DFT results

[PBEsol] OH-terminated α-cristobalite SiO2(101) with 4.9 single Si-OH groups per nm², band of the Si-O stretch of OH bonded to Hf and Si (one mode per cell) at the reacting site after the step O-Hf(OMe)3* → O-HfH(OMe)2* + H2C=O (earlier: Hf(OMe)4 monomer binds at O-H and loses OMe as MeOH), 1.6 nm² per periodic cell (remark: not checked against measurements; another conformer than in r2SCAN+rVV10; the product may have lower forms): infrared band strength per cell for out-of-plane polarisation = 54 km/mol